[r2SCAN + SOC] Ti6Fe5Ir intermetallic (#65): Ir orbital magnetic moment (spin quantization axis along b) = 0.026 Bohr magnetons, orbital moment μ_L of Ir for spins parallel to the c axis = 0.030 Bohr magnetons
[r2SCAN + SOC] V3FeRu4 intermetallic (#166): orbital moment μ_L of Fe for spins parallel to the c axis = 0.071 Bohr magnetons, orbital magnetic moment of iron with spins along the a axis = 0.063 Bohr magnetons
[r2SCAN + SOC] copper chromium titanium selenide (Cu2Cr3TiSe8) (#166): orbital moment μ_L of Cr for spins parallel to the c axis = -0.001 Bohr magnetons, orbital magnetic moment of chromium with spins along the a axis = -0.004 Bohr magnetons
[r2SCAN + SOC] CoNi2 intermetallic (#15): orbital magnetic moment of cobalt with spins along [1 0 0.68] = 0.079 Bohr magnetons